Q: What does B3LYP-D4/C-PCM with no outer waters give for the [GeOF₂]²⁻ dianion in the aqueous phase (trigonal pyramidal, singlet)?
A: The zero-point energy is 12.4 kJ/mol and the coordination number of Ge is 3.